Calculated properties

Crystal & Symmetry & Method & Result \\
\hline
Y3Ni6Ge2 & Im-3m & r2SCAN & 4p orbital population per Ge atom (occupied states) 3.2; band center ε_4p − E_F of occupied Ge states -3.72 eV \\
rhombohedral P2S6Ti & R3 & r2SCAN+rVV10 & 3d orbital population per Ti atom (occupied states) 2.6; band center ε_3d − E_VBM of occupied Ti states -2.43 eV; 3p orbital population per P atom (occupied states) 2.9; 3p orbital population per S atom (occupied states) 4.5; band center ε_3p − E_VBM of occupied S states -2.40 eV \\
VPdAl2 & P4/mmm & r2SCAN & 3d orbital population per V atom (occupied states) 4.0; band center ε_3d − E_F of occupied V states -1.71 eV; 4d orbital population per Pd atom (occupied states) 9.3; band center ε_4d − E_F of occupied Pd states -4.12 eV; 3p orbital population per Al atom (occupied states) 2.3; band center ε_3p − E_F of occupied Al states -3.85 eV \\
triclinic Ba2Cl4Cu4O11Te4 & P-1 & r2SCAN+U & 5p orbital population per Te atom (occupied states) 1.9; band center ε_5p − E_VBM of occupied Te states -5.20 eV; 3p orbital population per Cl atom (occupied states) 5.6; band center ε_3p − E_VBM of occupied Cl states -2.91 eV; 2p orbital population per O atom (occupied states) 5.1; band center ε_2p − E_VBM of occupied O states -3.70 eV \\
orthorhombic CuLa2Ru2 & Immm & r2SCAN & 3d orbital population per Cu atom (occupied states) 9.7; band center ε_3d − E_F of occupied Cu states -2.92 eV \\
tetragonal Co4EuLiP4 & P4/mmm & r2SCAN & 5d orbital population per Eu atom (occupied states) 1.9; 4f orbital population per Eu atom (occupied states) 6.8; band center ε_4f − E_F of occupied Eu states -0.60 eV; 3d orbital population per Co atom (occupied states) 8.0; band center ε_3d − E_F of occupied Co states -2.36 eV; 3p orbital population per P atom (occupied states) 3.7 \\
monoclinic Cs3I6InNa2 & C2/m & r2SCAN+rVV10 & 5p orbital population per Cs atom (occupied states) 6.0; band center ε_5p − E_VBM of occupied Cs states -8.13 eV; 5s orbital population per In atom (occupied states) 2.0; band center ε_5s − E_VBM of occupied In states -2.52 eV; 5p orbital population per In atom (occupied states) 1.0; 5p orbital population per I atom (occupied states) 5.6 \\
trigonal Ga2LaMgRh2 & P-3m1 & r2SCAN & 4s orbital population per Ga atom (occupied states) 1.2; band center ε_4s − E_F of occupied Ga states -6.76 eV; 4p orbital population per Ga atom (occupied states) 2.2; band center ε_4p − E_F of occupied Ga states -2.75 eV \\
tetragonal Fe5V4W & P4/mmm & r2SCAN & 3d orbital population per V atom (occupied states) 3.9; band center ε_3d − E_F of occupied V states -2.35 eV; 5d orbital population per W atom (occupied states) 5.1; band center ε_5d − E_F of occupied W states -2.74 eV; 3d orbital population per Fe atom (occupied states) 6.7; band center ε_3d − E_F of occupied Fe states -2.97 eV \\
orthorhombic Al2Ti2V & Amm2 & r2SCAN & 3d orbital population per Ti atom (occupied states) 3.0; band center ε_3d − E_F of occupied Ti states -1.51 eV; 3d orbital population per V atom (occupied states) 4.0; band center ε_3d − E_F of occupied V states -1.70 eV; 3p orbital population per Al atom (occupied states) 2.5; band center ε_3p − E_F of occupied Al states -3.16 eV \\
triclinic C16H10N4O2 & P-1 & r2SCAN+rVV10 & 2p orbital population per C atom (occupied states) 2.7; band center ε_2p − E_VBM of occupied C states -4.71 eV; 1s orbital population per H atom (occupied states) 0.7; band center ε_1s − E_VBM of occupied H states -5.68 eV; 2p orbital population per O atom (occupied states) 4.6; band center ε_2p − E_VBM of occupied O states -3.71 eV \\
monoclinic LaSnTe3 & C2/m & r2SCAN+rVV10 & 5d orbital population per La atom (occupied states) 1.9; 4f orbital population per La atom (occupied states) 0.2; band center ε_4f − E_VBM of occupied La states -1.48 eV; 5s orbital population per Sn atom (occupied states) 1.8; band center ε_5s − E_VBM of occupied Sn states -6.26 eV; 5p orbital population per Sn atom (occupied states) 2.0 \\
monoclinic AgGa2O6V & C2/c & r2SCAN & 3d orbital population per V atom (occupied states) 2.9; band center ε_3d − E_VBM of occupied V states -4.23 eV; 2p orbital population per O atom (occupied states) 4.9; band center ε_2p − E_VBM of occupied O states -3.04 eV \\
triclinic Cu3F8Ti & P1 & r2SCAN+U & 3d orbital population per Cu atom (occupied states) 9.6; band center ε_3d − E_VBM of occupied Cu states -2.17 eV; 3d orbital population per Ti atom (occupied states) 1.7; band center ε_3d − E_VBM of occupied Ti states -6.58 eV; 2p orbital population per F atom (occupied states) 5.6; band center ε_2p − E_VBM of occupied F states -5.54 eV \\
orthorhombic Ba5Bi2Ge & Pnma & r2SCAN+rVV10 & 6s orbital population per Bi atom (occupied states) 1.8; band center ε_6s − E_VBM of occupied Bi states -9.58 eV; 6p orbital population per Bi atom (occupied states) 4.9; band center ε_6p − E_VBM of occupied Bi states -1.11 eV \\
C6H6I2N2O & P-1 & r2SCAN+rVV10 & 2p orbital population per C atom (occupied states) 2.6; band center ε_2p − E_VBM of occupied C states -5.51 eV; 1s orbital population per H atom (occupied states) 0.6; band center ε_1s − E_VBM of occupied H states -6.75 eV; 2p orbital population per O atom (occupied states) 4.6; band center ε_2p − E_VBM of occupied O states -3.05 eV \\
tetragonal Au5LaY4 & P4/mmm & r2SCAN & 5d orbital population per Au atom (occupied states) 9.6; band center ε_5d − E_F of occupied Au states -5.00 eV \\
Ca2RhPtP2 & Pmc21 & r2SCAN & 4d orbital population per Rh atom (occupied states) 8.6; band center ε_4d − E_F of occupied Rh states -2.35 eV; 5d orbital population per Pt atom (occupied states) 9.1; band center ε_5d − E_F of occupied Pt states -3.81 eV; 3p orbital population per P atom (occupied states) 4.1; band center ε_3p − E_F of occupied P states -3.47 eV \\
hexagonal Al3NiSc2 & P6_3/mmc & r2SCAN & 3d orbital population per Sc atom (occupied states) 1.9; band center ε_3d − E_F of occupied Sc states -1.69 eV; 3d orbital population per Ni atom (occupied states) 8.9; band center ε_3d − E_F of occupied Ni states -2.16 eV; 3p orbital population per Al atom (occupied states) 2.5; band center ε_3p − E_F of occupied Al states -3.24 eV \\
tetragonal Mn3Pt & I4/mmm & r2SCAN & 3d orbital population per Mn atom (occupied states) 5.6; band center ε_3d − E_F of occupied Mn states -3.37 eV; 5d orbital population per Pt atom (occupied states) 9.1; band center ε_5d − E_F of occupied Pt states -3.92 eV \\
orthorhombic AuLaSi2 & Cmcm & r2SCAN & 5d orbital population per La atom (occupied states) 2.3; band center ε_5d − E_F of occupied La states -2.79 eV; 4f orbital population per La atom (occupied states) 0.2; band center ε_4f − E_F of occupied La states -1.94 eV; 5d orbital population per Au atom (occupied states) 9.6; band center ε_5d − E_F of occupied Au states -5.66 eV \\
orthorhombic Ba2SiTe5 & Pnma & r2SCAN+rVV10 & 5p orbital population per Ba atom (occupied states) 6.0; band center ε_5p − E_VBM of occupied Ba states -14.08 eV; 3p orbital population per Si atom (occupied states) 2.5; 5s orbital population per Te atom (occupied states) 1.8; band center ε_5s − E_VBM of occupied Te states -11.59 eV; 5p orbital population per Te atom (occupied states) 4.7 \\
monoclinic CoSc6Se5 & C2/m & r2SCAN & 3d orbital population per Co atom (occupied states) 7.9; band center ε_3d − E_F of occupied Co states -1.98 eV; 3d orbital population per Sc atom (occupied states) 1.9; band center ε_3d − E_F of occupied Sc states -2.60 eV; 4p orbital population per Se atom (occupied states) 4.8; band center ε_4p − E_F of occupied Se states -4.48 eV \\
trigonal Cl6NaSnV & P-31c & r2SCAN+U+rVV10 & 5s orbital population per Sn atom (occupied states) 1.9; band center ε_5s − E_VBM of occupied Sn states -4.70 eV; 5p orbital population per Sn atom (occupied states) 1.3; 3d orbital population per V atom (occupied states) 3.4; band center ε_3d − E_VBM of occupied V states -2.27 eV; 3p orbital population per Cl atom (occupied states) 5.5 \\